DFT results

crystal & space group & system & functional & result \\
\hline
Co2 Ni1 Se4 & No. 227 & spin-orbit: if heavy & DFT (r2SCAN) & r2SCAN electron-phonon resistivity at room temperature in the lowest-resistivity direction, including any SOC correction 45.85 μΩ·cm; r2SCAN electrical resistivity anisotropy ratio (max/min, including any SOC correction) 1.00; Ziman resistivity ρ_e-ph at T = 77 K (r²SCAN plus SOC correction, if any) 5.95 μΩ·cm; temperature coefficient of the phonon-limited resistivity at room temperature (r2SCAN, with any spin-orbit correction) 0.376 % per K; electron mean free time in the Drude model at room temperature 18.1 fs; r2SCAN plasma frequency 2.43 eV \\
BaCuZn12 & Fm-3c & spin-orbit: if heavy & DFT (r2SCAN) & r2SCAN electron-phonon resistivity at room temperature in the lowest-resistivity direction, including any SOC correction 24.29 μΩ·cm; r2SCAN electrical resistivity anisotropy ratio (max/min, including any SOC correction) 1.00; phonon contribution to the electrical resistivity at 77 K (Ziman formula) 4.11 μΩ·cm; temperature coefficient of the phonon-limited resistivity at room temperature (r2SCAN, with any spin-orbit correction) 0.356 % per K; r2SCAN Drude scattering time τ of electrons at room temperature, including any SOC correction 17.5 fs; plasma energy ħω_p calculated with r2SCAN, including any SOC shift 3.39 eV \\
ScNb2GeC & Cmcm & spin-orbit: if heavy & DFT (r2SCAN) & r2SCAN electron-phonon resistivity at room temperature in the lowest-resistivity direction, including any SOC correction 22.62 μΩ·cm; r2SCAN electrical resistivity anisotropy ratio (max/min, including any SOC correction) 3.04; Ziman resistivity ρ_e-ph at T = 77 K (r²SCAN plus SOC correction, if any) 4.76 μΩ·cm; temperature coefficient of the phonon-limited resistivity at room temperature (r2SCAN, with any spin-orbit correction) 0.390 % per K; r2SCAN Drude scattering time τ of electrons at room temperature, including any SOC correction 10.1 fs; plasma energy ħω_p calculated with r2SCAN, including any SOC shift 3.58 eV \\
Al1 Mg1 N6 Sc2 Zr2 & No. 12 & spin-orbit: if heavy & DFT (r2SCAN) & r2SCAN electron-phonon resistivity at room temperature in the lowest-resistivity direction, including any SOC correction 18.00 μΩ·cm; r2SCAN electrical resistivity anisotropy ratio (max/min, including any SOC correction) 1.27; Ziman resistivity ρ_e-ph at T = 77 K (r²SCAN plus SOC correction, if any) 0.96 μΩ·cm; phonon-limited temperature coefficient of resistivity α (300 K) 0.494 % per K; r2SCAN Drude scattering time τ of electrons at room temperature, including any SOC correction 15.2 fs; plasma energy ħω_p calculated with r2SCAN, including any SOC shift 3.95 eV \\
Zr₂InC MAX phase & No. 194 & spin-orbit: if heavy & DFT (r2SCAN) & r2SCAN electron-phonon resistivity at room temperature in the lowest-resistivity direction, including any SOC correction 11.05 μΩ·cm; r2SCAN electrical resistivity anisotropy ratio (max/min, including any SOC correction) 5.70; Ziman resistivity ρ_e-ph at T = 77 K (r²SCAN plus SOC correction, if any) 2.02 μΩ·cm; temperature coefficient of the phonon-limited resistivity at room temperature (r2SCAN, with any spin-orbit correction) 0.393 % per K; r2SCAN Drude scattering time τ of electrons at room temperature, including any SOC correction 21.8 fs; plasma energy ħω_p calculated with r2SCAN, including any SOC shift 3.83 eV \\
Al2 Ga1 Ni2 & No. 164 & spin-orbit: if heavy & DFT (r2SCAN) & r2SCAN electron-phonon resistivity at room temperature in the lowest-resistivity direction, including any SOC correction 4.85 μΩ·cm; r2SCAN electrical resistivity anisotropy ratio (max/min, including any SOC correction) 1.68; Ziman resistivity ρ_e-ph at T = 77 K (r²SCAN plus SOC correction, if any) 0.57 μΩ·cm; temperature coefficient of the phonon-limited resistivity at room temperature (r2SCAN, with any spin-orbit correction) 0.394 % per K; r2SCAN Drude scattering time τ of electrons at room temperature, including any SOC correction 29.5 fs; plasma energy ħω_p calculated with r2SCAN, including any SOC shift 5.44 eV \\
B7 Be1 Zr4 & No. 35 & - & DFT (r2SCAN) & r2SCAN electron-phonon resistivity at room temperature in the lowest-resistivity direction, including any SOC correction 6.59 μΩ·cm \\
Al2 N1 Si1 Zr5 & No. 12 & spin-orbit: if heavy & DFT (r2SCAN) & r2SCAN electron-phonon resistivity at room temperature in the lowest-resistivity direction, including any SOC correction 95.66 μΩ·cm; r2SCAN electrical resistivity anisotropy ratio (max/min, including any SOC correction) 2.29; Ziman resistivity ρ_e-ph at T = 77 K (r²SCAN plus SOC correction, if any) 25.84 μΩ·cm; temperature coefficient of the phonon-limited resistivity at room temperature (r2SCAN, with any spin-orbit correction) 0.362 % per K; r2SCAN Drude scattering time τ of electrons at room temperature, including any SOC correction 6.1 fs; plasma energy ħω_p calculated with r2SCAN, including any SOC shift 2.32 eV \\
Li2 Ni1 Si1 & No. 131 & spin-orbit: if heavy & DFT (r2SCAN) & r2SCAN electron-phonon resistivity at room temperature in the lowest-resistivity direction, including any SOC correction 11.71 μΩ·cm; r2SCAN electrical resistivity anisotropy ratio (max/min, including any SOC correction) 1.06; Ziman resistivity ρ_e-ph at T = 77 K (r²SCAN plus SOC correction, if any) 1.24 μΩ·cm; temperature coefficient of the phonon-limited resistivity at room temperature (r2SCAN, with any spin-orbit correction) 0.407 % per K; r2SCAN Drude scattering time τ of electrons at room temperature, including any SOC correction 19.8 fs; plasma energy ħω_p calculated with r2SCAN, including any SOC shift 4.51 eV \\
Ge1 Mg1 Ni2 & No. 225 & spin-orbit: if heavy & DFT (r2SCAN) & r2SCAN electron-phonon resistivity at room temperature in the lowest-resistivity direction, including any SOC correction 14.82 μΩ·cm; r2SCAN electrical resistivity anisotropy ratio (max/min, including any SOC correction) 1.00; Ziman resistivity ρ_e-ph at T = 77 K (r²SCAN plus SOC correction, if any) 2.92 μΩ·cm; temperature coefficient of the phonon-limited resistivity at room temperature (r2SCAN, with any spin-orbit correction) 0.348 % per K; r2SCAN Drude scattering time τ of electrons at room temperature, including any SOC correction 7.9 fs; plasma energy ħω_p calculated with r2SCAN, including any SOC shift 6.48 eV \\
Sc3S4 & C2/m & spin-orbit: if heavy & DFT (r2SCAN) & r2SCAN electron-phonon resistivity at room temperature in the lowest-resistivity direction, including any SOC correction 27.81 μΩ·cm; r2SCAN electrical resistivity anisotropy ratio (max/min, including any SOC correction) 1.55; Ziman resistivity ρ_e-ph at T = 77 K (r²SCAN plus SOC correction, if any) 3.38 μΩ·cm; temperature coefficient of the phonon-limited resistivity at room temperature (r2SCAN, with any spin-orbit correction) 0.393 % per K; r2SCAN Drude scattering time τ of electrons at room temperature, including any SOC correction 14.0 fs; r2SCAN plasma frequency 3.22 eV \\
Sc2TcAl & Fm-3m & spin-orbit: if heavy & DFT (r2SCAN) & r2SCAN electron-phonon resistivity at room temperature in the lowest-resistivity direction, including any SOC correction 14.91 μΩ·cm; r2SCAN electrical resistivity anisotropy ratio (max/min, including any SOC correction) 1.00; phonon contribution to the electrical resistivity at 77 K (Ziman formula) 1.94 μΩ·cm; temperature coefficient of the phonon-limited resistivity at room temperature (r2SCAN, with any spin-orbit correction) 0.379 % per K; r2SCAN Drude scattering time τ of electrons at room temperature, including any SOC correction 14.5 fs; plasma energy ħω_p calculated with r2SCAN, including any SOC shift 4.75 eV \\
Ca1 Li2 N1 & No. 156 & spin-orbit: if heavy & DFT (r2SCAN) & r2SCAN electron-phonon resistivity at room temperature in the lowest-resistivity direction, including any SOC correction 18.86 μΩ·cm; r2SCAN electrical resistivity anisotropy ratio (max/min, including any SOC correction) 414.30; Ziman resistivity ρ_e-ph at T = 77 K (r²SCAN plus SOC correction, if any) 2.82 μΩ·cm; temperature coefficient of the phonon-limited resistivity at room temperature (r2SCAN, with any spin-orbit correction) 0.416 % per K; r2SCAN Drude scattering time τ of electrons at room temperature, including any SOC correction 23.0 fs; plasma energy ħω_p calculated with r2SCAN, including any SOC shift 2.75 eV \\
As1 Mg1 Na3 & No. 129 & spin-orbit: if heavy & DFT (r2SCAN) & r2SCAN electron-phonon resistivity at room temperature in the lowest-resistivity direction, including any SOC correction 9.15 μΩ·cm; r2SCAN electrical resistivity anisotropy ratio (max/min, including any SOC correction) 15.94; Ziman resistivity ρ_e-ph at T = 77 K (r²SCAN plus SOC correction, if any) 2.63 μΩ·cm; temperature coefficient of the phonon-limited resistivity at room temperature (r2SCAN, with any spin-orbit correction) 0.348 % per K; r2SCAN Drude scattering time τ of electrons at room temperature, including any SOC correction 36.8 fs; r2SCAN plasma frequency 3.16 eV \\
Al1 Cu7 Zn2 & No. 38 & - & DFT (r2SCAN) & r2SCAN electron-phonon resistivity at room temperature in the lowest-resistivity direction, including any SOC correction 3.15 μΩ·cm \\
Al1 Ca1 Cu2 & No. 166 & - & DFT (r2SCAN) & r2SCAN electron-phonon resistivity at room temperature in the lowest-resistivity direction, including any SOC correction 4.86 μΩ·cm \\